Calculated properties

TiRh3 in Pm-3m, Mn substituting for Ti, 1 in 8; r²SCAN; density of states within about 0.4 eV of the Fermi level 0.856 states/eV per atom; spin polarisation near the Fermi level 4.88 %; net spin moment of the cell 2.571 μB; largest spin moment on one atom 3.844 μB
ordered Sn0.25Si0.75 in P3m1, #156; DFT-LDA; density of states within about 0.4 eV of the Fermi level 0.119 states/eV per atom
Ti2NbMoSe8 in Cm, #8; r²SCAN (remark: doubtful: the cells may be in different spin or electronic states, so their differences needn't come from the stated change); density of states within about 0.4 eV of the Fermi level 0.458 states/eV per atom; largest spin moment on one atom 0.455 μB
Mg4YAg in Pmma; AM05; density of states within about 0.4 eV of the Fermi level 0.513 states/eV per atom
ordered Zr0.5Ti0.5TaSi4 in Amm2, #38, neutral antisite zirconium on the tantalum sublattice, supercell size: 36 atoms; HSE12; density of states within about 0.4 eV of the Fermi level 0.302 states/eV per atom
Mg3RhPt2 in P-3m1, neutral Rh vacancy, 48-atom cell; OFR2; density of states within about 0.4 eV of the Fermi level 0.260 states/eV per atom
ZrCo2BSi in I4mm, #107, substitutional zinc on the cobalt site, sublattice concentration 1/10; GGA-PBEsol; density of states within about 0.4 eV of the Fermi level 0.575 states/eV per atom
La5Ag4Al in P4/mmm, #123; GGA-PBEsol; density of states within about 0.4 eV of the Fermi level 0.992 states/eV per atom
Sc5Si2Sb in Fmmm, #69, substitutional niobium on the scandium site (9-fold site), sublattice concentration 1/20; HSE03; density of states within about 0.4 eV of the Fermi level 0.865 states/eV per atom
L21 NbCo2Al, substitutional magnesium on the cobalt site, sublattice concentration 1/16; vdW-DF2; density of states within about 0.4 eV of the Fermi level 0.510 states/eV per atom; spin polarisation near the Fermi level 6.54 %; net spin moment of the cell 14.95 μB; largest spin moment on one atom 1.082 μB
Zr2VTe6, neutral missing tellurium atom (next to 2 V and 1 Zr) in a sheet, supercell size: 27 atoms; GGA-PBEsol; density of states within about 0.4 eV of the Fermi level 0.554 states/eV per atom; spin polarisation near the Fermi level 26.47 %; largest spin moment on one atom 1.506 μB
Mo3VSe8 in Pmm2, #25, neutral missing molybdenum atom (site 3 of 3), supercell size: 24 atoms; vdW-DF-cx; density of states within about 0.4 eV of the Fermi level 0.663 states/eV per atom